First-principles data

β-Si3N4(0001) with 6.0 Si-H and 6.0 NH per nm², etch step (*N)2(*NH)SiH + HF(g) → (*N)2SiHF···*NH2 (HF adding across the Si-N back bond (to *NH)), 1.50 nm² cell by r2SCAN+rVV10 → length of the new Si-F bond in the product 1.68 Å, length of the new N-H bond in the product 1.02 Å
hydrogen-terminated 4H-SiC(0001) with one Si-H bond per top-layer Si atom, etch step (*C)3Si• + CH2F2(g) → (*C)3SiF + CH2F(g) (the dangling bond taking F from CH2F2), 0.98 nm² surface cell by r2SCAN+rVV10 (remark: on the hexagonally stacked one of this polytype's two terraces) → length of the new Si-F bond in the product 1.61 Å